Calculated properties

With HSE, we obtain for a silicon vacancy close to the interface between a SiO2 overlayer and 4H-SiC(11-20) (4H-SiC side of interface 2, 0.7 Å deep, C_3O_1 site) (remark: one site in one model; the defect moves or rebonds away from this site; includes a wider rearrangement of the stack; its rebonding leaves an atom further out short of a bond; this method missed its lab check) a position of the +1/-1 charge transition level relative to the valence-band maximum of 4H-SiC of 2.31 eV, an E_C − ε(+1/-1) of 4H-SiC of 0.83 eV, a (+1/-1) charge transition level above the VBM of amorphous SiO2 of 4.42 eV, an E_c − E(+1/-1), amorphous SiO2 of 3.06 eV, a position of the -1/-2 charge transition level relative to the valence-band maximum of 4H-SiC of 2.66 eV and an E_C − ε(-1/-2) of 4H-SiC of 0.47 eV.